Simulation summary

Within harmonic transition-state theory on RPBE//rev-vdW-DF2, the reaction Sc(MeCp)3* → Sc(cyclo[C(CH2)CHCHCHCH])(MeCp)2* + H* on Al/Sc-terminated Al3Sc(111) precovered with 2.5 CH3CH(CH2)CH3 per nm² (2.03 nm² cell) (remark: the surface itself rearranges; the layer rearranges into a higher form than its reference, and a lower one may exist; may be too fast, as any rise to the separated fragments isn't counted; the reactant is unbound in this method, so this means little) is found to have a log10 of the forward rate constant in s⁻¹ (200 °C) of -5.6, a log10 of the forward rate constant in s⁻¹ (300 °C) of -2.4 and a log10 of the forward rate constant in s⁻¹ (400 °C) of -0.1.
Within harmonic transition-state theory on rev-vdW-DF2, the reaction CH* → C* + H* on Si-terminated tetragonal WSi2(112) precovered with 4.8 Cl per nm² (1.24 nm² cell) (remark: this method missed its lab check on clean surfaces' barriers; the surface itself rearranges) is found to have a log10 of the forward rate constant in s⁻¹ (200 °C) of -4.8, a log10 of the forward rate constant in s⁻¹ (300 °C) of -1.6, a log10 of the forward rate constant in s⁻¹ (400 °C) of 0.7 and a log10 of the backward rate constant in s⁻¹ (300 °C, per site at unit coverages) of 8.0.
dissociation of adsorbed Si3H8 into SiH3SiHSiH3* and H* on Si-terminated NbSi2(10-12) bearing 7.8 CH3 per nm² (1.53 nm² cell) was studied in harmonic transition-state theory on r2SCAN+rVV10//rev-vdW-DF2 (remark: the same calculation in rev-vdW-DF2 missed its lab check on clean surfaces' barriers; the surface itself rearranges; it may split as it lands; the barrier may be too high, as the path starts above the reactants' lowest state; the layer rearranges into a higher form than its reference, and a lower one may exist; may include a further rebuilding of the surface), where its log10 of the forward rate constant in s⁻¹ (200 °C) equals -5.4, its log10 of the forward rate constant in s⁻¹ (300 °C) equals -2.7 and its log10 of the forward rate constant in s⁻¹ (400 °C) equals -0.8.
Within harmonic transition-state theory on r2SCAN+rVV10//rev-vdW-DF2, the reaction Ni(acac)* → Ni(CH3C(O)CHC(CH2)O)* + H* on Al-terminated NiAl(100) (acac: acetylacetonate) (remark: the same calculation in rev-vdW-DF2 missed its lab check on barriers) is found to have a log10 of the forward rate constant in s⁻¹ (200 °C) of 4.5, a log10 of the forward rate constant in s⁻¹ (300 °C) of 5.9, a log10 of the forward rate constant in s⁻¹ (400 °C) of 6.8 and a log10 of the backward rate constant in s⁻¹ (300 °C, per site at unit coverages) of -2.8.
the elementary step Mo(CH2CHCH2)4* → Mo(CH2CHCH2)3(CH2CHCH)* + H* on H-covered Mo(110) with 11.4 preadsorbed H atoms per nm² (1.75 nm² cell) was studied in harmonic transition-state theory on optB88-vdW//rev-vdW-DF2 (remark: the same calculation in rev-vdW-DF2 missed its lab check on clean surfaces' barriers; may be too fast, as any rise to the separated fragments isn't counted), where its log10 of the forward rate constant in s⁻¹ (200 °C) equals 8.8, its log10 of the forward rate constant in s⁻¹ (300 °C) equals 9.4 and its log10 of the forward rate constant in s⁻¹ (400 °C) equals 9.8.
Within harmonic transition-state theory on RPBE//rev-vdW-DF2, N2H4* → 2 NH2* at an Ir(111) surface covered beforehand by 1.2 (EtCp) per square nanometre (1.61 nm² cell) is found to have a log10 of the forward rate constant in s⁻¹ (200 °C) of 8.3, a log10 of the forward rate constant in s⁻¹ (300 °C) of 8.9, a log10 of the forward rate constant in s⁻¹ (400 °C) of 9.4 and a log10 of the backward rate constant in s⁻¹ (300 °C, per site at unit coverages) of 2.3.
the reaction Rh(cod)* → Rh(cyclo[CH2CH2CHCHCH2CHCHCH])* + H* on Rh(100) (cod: 1,5-cyclooctadiene) was studied in harmonic transition-state theory on rev-vdW-DF2 (remark: this method missed its lab check on barriers), where its log10 of the forward rate constant in s⁻¹ (200 °C) equals 5.3, its log10 of the forward rate constant in s⁻¹ (300 °C) equals 6.6, its log10 of the forward rate constant in s⁻¹ (400 °C) equals 7.4 and its log10 of the backward rate constant in s⁻¹ (300 °C, per site at unit coverages) equals 5.6.
the reaction AlCpCl* → AlCl* + (Cp)* on Al-terminated D023-ZrAl3(110) was studied in harmonic transition-state theory on rev-vdW-DF2 (remark: this method missed its lab check on barriers), where its log10 of the forward rate constant in s⁻¹ (200 °C) equals 9.0, its log10 of the forward rate constant in s⁻¹ (300 °C) equals 9.6, its log10 of the forward rate constant in s⁻¹ (400 °C) equals 10.1 and its log10 of the backward rate constant in s⁻¹ (300 °C, per site at unit coverages) equals 11.4.
Within harmonic transition-state theory on r2SCAN+rVV10//rev-vdW-DF2, the reaction HCOOH* → CHOH* + O* on Ru(0001) precovered with 2.9 PF3 per nm² (1.02 nm² cell) (remark: the same calculation in rev-vdW-DF2 missed its lab check on clean surfaces' barriers) is found to have a log10 of the forward rate constant in s⁻¹ (200 °C) of 4.2, a log10 of the forward rate constant in s⁻¹ (300 °C) of 5.5 and a log10 of the forward rate constant in s⁻¹ (400 °C) of 6.5.
Within harmonic transition-state theory on optB88-vdW//rev-vdW-DF2, the reaction TiCl4* → TiCl3* + Cl* on Al-terminated Al3Ti(110) precovered with 5.7 C2H5 per nm² (1.4 nm² cell) (remark: the same calculation in rev-vdW-DF2 missed its lab check on clean surfaces' barriers; the program warned about an electronic state; the layer rearranges into a higher form than its reference, and a lower one may exist; only an estimate, as no saddle converged; may be too fast, as any rise to the separated fragments isn't counted) is found to have a log10 of the forward rate constant in s⁻¹ (200 °C) of -0.8, a log10 of the forward rate constant in s⁻¹ (300 °C) of 1.6, a log10 of the forward rate constant in s⁻¹ (400 °C) of 3.3 and a log10 of the reaction probability per collision from the gas (300 °C, if the layer doesn't block it) of -9.9.
bond scission in cyclo[CH(SiCl3)CHCHCHCH]* giving (Cp)* and SiCl3* on the Si-terminated (210) facet of HfSi (cell edges b < c < a) was studied in harmonic transition-state theory on rev-vdW-DF2 (remark: this method missed its lab check on barriers), where its log10 of the forward rate constant in s⁻¹ (200 °C) equals 8.1, its log10 of the forward rate constant in s⁻¹ (300 °C) equals 8.9, its log10 of the forward rate constant in s⁻¹ (400 °C) equals 9.4, its log10 of the backward rate constant in s⁻¹ (300 °C, per site at unit coverages) equals -9.4 and its log10 of the reaction probability per collision from the gas (300 °C) equals 0.0.
the reaction Si2H6* → 2 SiH3* on Ru/Si-terminated CsCl-type RuSi(110) precovered with 7.2 Cl per nm² (0.97 nm² cell) was studied in harmonic transition-state theory on optB88-vdW//rev-vdW-DF2 (remark: the same calculation in rev-vdW-DF2 missed its lab check on clean surfaces' barriers; the surface itself rearranges; the layer rearranges into a higher form than its reference, and a lower one may exist), where its log10 of the forward rate constant in s⁻¹ (200 °C) equals 4.9, its log10 of the forward rate constant in s⁻¹ (300 °C) equals 6.2, its log10 of the forward rate constant in s⁻¹ (400 °C) equals 7.1 and its log10 of the backward rate constant in s⁻¹ (300 °C, per site at unit coverages) equals 6.0.
the surface step Al(N(CH3)2)(EtCp)* → Al(N(CH3)2)* + EtCp* on the Al/Co-terminated CoAl(110) surface was studied in harmonic transition-state theory on r2SCAN+rVV10//rev-vdW-DF2 (remark: the same calculation in rev-vdW-DF2 missed its lab check on barriers; an adsorbate's ring lies on the surface, and has nearly left its metal; the program warned about an electronic state; the slab's lower magnetic state isn't used), where its log10 of the forward rate constant in s⁻¹ (200 °C) equals 7.6, its log10 of the forward rate constant in s⁻¹ (300 °C) equals 8.8 and its log10 of the forward rate constant in s⁻¹ (400 °C) equals 9.6.
HCOO(ads) → CO2(ads) + H(ads) on the Pt(111) surface was studied in harmonic transition-state theory on rev-vdW-DF2 (remark: this method missed its lab check on barriers), where its log10 of the forward rate constant in s⁻¹ (200 °C) equals 3.1, its log10 of the forward rate constant in s⁻¹ (300 °C) equals 4.9, its log10 of the forward rate constant in s⁻¹ (400 °C) equals 6.1 and its log10 of the backward rate constant in s⁻¹ (300 °C, per site at unit coverages) equals -2.0.
Within harmonic transition-state theory on rev-vdW-DF2, CHOH* → CH* + OH* on Hf/N-terminated HfN(100) (remark: this method missed its lab check on barriers) is found to have a log10 of the forward rate constant in s⁻¹ (200 °C) of 8.8, a log10 of the forward rate constant in s⁻¹ (300 °C) of 9.4, a log10 of the forward rate constant in s⁻¹ (400 °C) of 9.8 and a log10 of the backward rate constant in s⁻¹ (300 °C, per site at unit coverages) of -5.0.
the reaction chd* → cyclo[CH2CHCHCHCHCH]* + H* on Si/Ti-terminated C54-TiSi2(131) (axes a < b < c) (chd: 1,3-cyclohexadiene) was studied in harmonic transition-state theory on r2SCAN+rVV10//rev-vdW-DF2 (remark: the same calculation in rev-vdW-DF2 missed its lab check on barriers), where its log10 of the forward rate constant in s⁻¹ (200 °C) equals 7.2, its log10 of the forward rate constant in s⁻¹ (300 °C) equals 8.2, its log10 of the forward rate constant in s⁻¹ (400 °C) equals 8.8, its log10 of the backward rate constant in s⁻¹ (300 °C, per site at unit coverages) equals 9.2 and its log10 of the reaction probability per collision from the gas (300 °C) equals 0.0.
Within harmonic transition-state theory on r2SCAN+rVV10//rev-vdW-DF2, the dissociation of adsorbed C2 into 2 C adatoms on Si/Ti-terminated Ti5Si3(0001) (remark: the same calculation in rev-vdW-DF2 missed its lab check on barriers; run without spin, with rev-vdW-DF2's change with spin added; the program warned about an electronic state; an adsorbed atom has sunk below the surface) is found to have a log10 of the forward rate constant in s⁻¹ (200 °C) of 8.8, a log10 of the forward rate constant in s⁻¹ (300 °C) of 9.6, a log10 of the forward rate constant in s⁻¹ (400 °C) of 10.1 and a log10 of the backward rate constant in s⁻¹ (300 °C, per site at unit coverages) of -23.5.
the reaction H2* → 2 H* on Si-terminated PtSi(011) (axes b < a < c) precovered with 6.3 Cl per nm² (1.58 nm² cell) was studied in harmonic transition-state theory on RPBE//rev-vdW-DF2 (remark: the surface itself rearranges), where its log10 of the forward rate constant in s⁻¹ (200 °C) equals 0.6, its log10 of the forward rate constant in s⁻¹ (300 °C) equals 2.0, its log10 of the forward rate constant in s⁻¹ (400 °C) equals 3.1, its log10 of the backward rate constant in s⁻¹ (300 °C, per site at unit coverages) equals 7.9 and its log10 of the reaction probability per collision from the gas (300 °C, if the layer doesn't block it) equals -9.5.
Within harmonic transition-state theory on RPBE//rev-vdW-DF2, the reaction SiHCl3* → SiCl3* + H* on Si-terminated Mo3Si(110) precovered with 5.9 I per nm² (1.35 nm² cell) (remark: the barrier may be too high, as the path starts above the reactants' lowest state; the layer rearranges into a higher form than its reference, and a lower one may exist; may be too fast, as any rise to the separated fragments isn't counted; the reactant is unbound in this method, so this means little) is found to have a log10 of the forward rate constant in s⁻¹ (200 °C) of -16.9, a log10 of the forward rate constant in s⁻¹ (300 °C) of -11.9 and a log10 of the forward rate constant in s⁻¹ (400 °C) of -8.4.
the reaction Ir(CH3C(O)CHC(CH2)O)(acac)* → Ir(acac)* + CH3C(O)CHC(CH2)O* on Si-terminated IrSi(011) (axes b < a < c) (acac: acetylacetonate) was studied in harmonic transition-state theory on rev-vdW-DF2 (remark: this method missed its lab check on barriers; the barrier may be far too high, as the path may not begin at the reactant's lowest pose), where its log10 of the forward rate constant in s⁻¹ (400 °C) equals 6.6 and its log10 of the backward rate constant in s⁻¹ (300 °C, per site at unit coverages) equals -0.6.
Within harmonic transition-state theory on optB88-vdW//rev-vdW-DF2, the NiSi(010) surface step CH3CH(CH2)NC(CH3)NCH(CH3)CH3(ad) → CH3CH(CH2)NC(CH2)NCH(CH3)CH3(ad) + H(ad) (Ni/Si-terminated, cell edges b < a < c) (remark: the same calculation in rev-vdW-DF2 missed its lab check on barriers) is found to have a log10 of the forward rate constant in s⁻¹ (200 °C) of 5.6, a log10 of the forward rate constant in s⁻¹ (300 °C) of 6.8 and a log10 of the forward rate constant in s⁻¹ (400 °C) of 7.7.
the step MoCl4* + Si* → MoCl3* + SiCl* on Si-terminated tetragonal MoSi2(112) at a pre-existing Si coverage of 16.9 per nm² (1.24 nm² cell) was studied in harmonic transition-state theory on optB88-vdW//rev-vdW-DF2 (remark: the same calculation in rev-vdW-DF2 missed its lab check on clean surfaces' barriers; the surface itself rearranges; the layer rearranges into a lower form than its reference; the layer has a lower arrangement that the search missed; may be too fast, as any rise to the separated fragments isn't counted), where its log10 of the forward rate constant in s⁻¹ (200 °C, per site at unit coverages) equals 7.2, its log10 of the forward rate constant in s⁻¹ (300 °C, per site at unit coverages) equals 8.3 and its log10 of the forward rate constant in s⁻¹ (400 °C, per site at unit coverages) equals 9.0.
Within harmonic transition-state theory on rev-vdW-DF2, Ta(CH3O)5(NH2)* dissociation into Ta(CH3O)5* + NH2* on the nitrogen-terminated (10-11) surface of ε-TaN (remark: this method missed its lab check on barriers) is found to have a log10 of the forward rate constant in s⁻¹ (200 °C) of 9.8, a log10 of the forward rate constant in s⁻¹ (300 °C) of 10.4, a log10 of the forward rate constant in s⁻¹ (400 °C) of 10.8 and a log10 of the backward rate constant in s⁻¹ (300 °C, per site at unit coverages) of -9.6.
SiH3CH3* → SiH2CH3* + H* over Ni-terminated δ-Ni2Si(100) (axes b < a < c) in the presence of 5.7 Cl per nm² (1.05 nm² cell) was studied in harmonic transition-state theory on optB88-vdW//rev-vdW-DF2 (remark: the same calculation in rev-vdW-DF2 missed its lab check on clean surfaces' barriers; the saddle is mainly another motion than the bond's breaking), where its log10 of the forward rate constant in s⁻¹ (200 °C) equals 9.0, its log10 of the forward rate constant in s⁻¹ (300 °C) equals 9.7, its log10 of the forward rate constant in s⁻¹ (400 °C) equals 10.3 and its log10 of the reaction probability per collision from the gas (300 °C, if the layer doesn't block it) equals 0.0.